VSe2 [P-6m2], As dopant on a Se site (site 1 of 4), substituted fraction x = 1/24 by rVV10 -> density of states within about 0.4 eV of the Fermi energy 0.487 states/eV per atom, spin polarization ratio near the Fermi energy -39.58 %, net spin magnetisation per cell 10.14 μB, largest single-site spin moment (m_max) 0.916 μB
Al4Zr2C5 [R-3m], Na substituting for Zr, 1 in 6 by GGA-PBEsol -> density of states within about 0.4 eV of the Fermi energy 0.346 states/eV per atom
AuInCr4S8 [F-43m], neutral native Cr interstitial, simulation box of 28 atoms by GGA-PBEsol (remark: doubtful: the moment doesn't fit the electron count, so bands are partly filled on this k-mesh) -> density of states within about 0.4 eV of the Fermi energy 0.309 states/eV per atom, spin polarization ratio near the Fermi energy -11.16 %, net spin magnetisation per cell 25.16 μB, largest single-site spin moment (m_max) 2.743 μB
Mg2ZrPt3 [P-3m1], In substituting for Mg (site 3 of 3), 1 in 12 by HSEsol -> density of states within about 0.4 eV of the Fermi energy 0.387 states/eV per atom
Y3In4 [R-3], neutral Y vacancy, simulation box of 28 atoms by DFT-LDA -> density of states within about 0.4 eV of the Fermi energy 0.642 states/eV per atom
Ca3RhZn3 [P-1] by GGA-PBEsol -> density of states within about 0.4 eV of the Fermi energy 0.601 states/eV per atom
CrTi2ZrN4 [P4/mmm], Hf dopant on a Zr site, substituted fraction x = 1/4 by DFT-LDA -> density of states within about 0.4 eV of the Fermi energy 0.459 states/eV per atom, spin polarization ratio near the Fermi energy 6.72 %, net spin magnetisation per cell 9.107 μB, largest single-site spin moment (m_max) 2.240 μB
ErCoGa5 [P4/mmm], neutral Ga vacancy (12-fold site), 28-atom cell by HSE06 hybrid DFT -> density of states within about 0.4 eV of the Fermi energy 0.251 states/eV per atom, spin polarization ratio near the Fermi energy -13.71 %, net spin magnetisation per cell 14.72 μB, largest single-site spin moment (m_max) 3.021 μB
Mg2NbRh4In [P4/mmm], Pt dopant on a Rh site, substituted fraction x = 1/16 by HSE06 hybrid DFT -> density of states within about 0.4 eV of the Fermi energy 0.263 states/eV per atom
ZrNbCu2Si4 [P4mm], Ti substituting for Zr, 1 in 4 by GGA-PBEsol -> density of states within about 0.4 eV of the Fermi energy 0.230 states/eV per atom
HfNi4Au [F-43m], neutral Au-on-Ni antisite, simulation box of 24 atoms by r2SCAN+rVV10 -> density of states within about 0.4 eV of the Fermi energy 0.621 states/eV per atom
Ag10Te4SeS [C2] by WC -> density of states within about 0.4 eV of the Fermi energy 0.380 states/eV per atom
La3Ru [Pnma], Os dopant on a Ru site, substituted fraction x = 1/8 by GGA-PBEsol -> density of states within about 0.4 eV of the Fermi energy 1.133 states/eV per atom
Ta2MoAlN2 [P4/nmm], Fe dopant on an Al site, substituted fraction x = 1/8 by HISS -> density of states within about 0.4 eV of the Fermi energy 0.193 states/eV per atom
Cu3Ag6Pd3Sn4 [Cm] by GGA-PBEsol -> density of states within about 0.4 eV of the Fermi energy 0.341 states/eV per atom, alloy formation enthalpy from the Pmm2 parent compounds Cu3Ag3Sn2 and Ag3Pd3Sn2 -14.31 meV per atom
Ta6C3N [R3], Ge substituting for C (site 3 of 3), 1 in 12 by HISS -> density of states within about 0.4 eV of the Fermi energy 0.298 states/eV per atom